DFT results

[HSE06 hybrid DFT] MgBeCd₄S₆ in Cm, monoclinic, lattice parameters set to MgBeHg₄S₆ values: calculated E_gap = 2.87 eV